DFT results

LiSi4C2N3 [Cmc21]
functional: TASK
calculated TASK lowest direct band gap minus fundamental band gap: 0.00 eV

AgS [No. 12]
functional: r2SCAN+D4
mean atomic volume: 21 Å^3/atom